DFT results

DD-RSH-CAM predicts that an O substitutional on Sb in zinc-blende indium(III) antimonide (F-43m) (remark: this charge state isn't settled) has a nearest-neighbour distance d_NN of O (neighbour: In), charge +1 of 2.18 Å and a magnitude of the O displacement from its lattice site for defect charge +1 of 0.64 Å.

DFT-r2SCAN gives an In atom (bonded to 5 O; to 4 O without the defect; 3.27 Å from the defect) at an O vacancy (charge 0; the missing O was bonded to 3 In and 1 Zn; nearest metals In at 1.5 Å, In at 2.0 Å, Zn at 2.8 Å, In at 2.8 Å and In at 3.3 Å) in low-density amorphous InGaZnO4 (5.24 g/cm³) (remark: not checked against measurements; a learned potential made the glass; with the core hole its sign may differ) an In 1s XPS binding energy shift (initial-state approximation) referenced to the mean of all In sites in the defect-free film of -0.20 eV and an initial-state In 1s core-level shift (CLS) from the same atom's binding energy in the pristine structure of -0.18 eV.

ωB97M-V//r²SCAN+rVV10 gives pyridine adsorbed on 4H-SiC(0001), with one H on each top Si atom (molecularly adsorbed at 1.02 per nm²) (remark: not checked against measurements) a ΔE_ads (negative means binding) of -0.45 eV.

ωB97M-V//ωB97X-D3(BJ) predicts that bond cleavage in gaseous OsO2Cl⁻ yielding OsOCl⁻ and a neutral O atom (remark: not checked against measurements; spin-contaminated) has a 0 K dissociation energy of 6.34 eV.

r²SCAN+rVV10 gives a gain peak (mostly the rock of CH3 bonded to N; the 2nd highest in wavenumber of 3 such) in the infrared difference spectrum (after less before, reacting groups only, field normal to the surface, 20 cm-1 line width) of the step Ge-H* + Hf(NMe2)4 → Ge-Hf(NMe2)3* + HNMe2 on Ge(100)-(2×1):H with one H bonded to each Ge of every dimer (1.3 nm² supercell) (remark: not checked against measurements; this method's intensities are noisy on Si and Ge, and weak ones by twofold or more; the product may have lower forms) an infrared intensity per cell of a single line as high as the gain peak of 3.7 km/mol.

r²SCAN+rVV10 gives aluminum-doped HfO2 in the polar Pca2_1 phase, Al on 6.25% of cation sites with compensating V_O on 1.56% of O sites ((111) epitaxial film, +2% biaxial strain, alloy modeled by one Hf30Al2O63 SQS) a V/N_cation of 33.43 Å³, an average anion off-centring along the polar direction, relative to the fluorite sites of 0.206 Å and a mean biaxial stress (tension positive) of 3.5 GPa.

ωB97M-V//ωB97X-D3(BJ) predicts that GaCl⁺ formation from gas-phase GaClBr (e⁻ + GaClBr → GaCl⁺ + Br + 2e⁻) (remark: not checked against measurements) has a thermochemical threshold at 0 K of 11.29 eV.

transition-state theory on r²SCAN-D4//PBE0-D3(BJ) predicts that the gas-phase reaction GeBr4 + HF → GeFBr3 + HBr (remark: not checked against measurements; the barrier from the reactants' complex may be much higher) has a log10 of the pseudo-first-order rate constant in s⁻¹ at 100 Pa of co-reactant and 200 °C of -7.8, a log10 of the pseudo-first-order rate constant in s⁻¹ at 100 Pa of co-reactant and 300 °C of -5.8 and a log10 of the pseudo-first-order rate constant in s⁻¹ at 100 Pa of co-reactant and 400 °C of -4.4.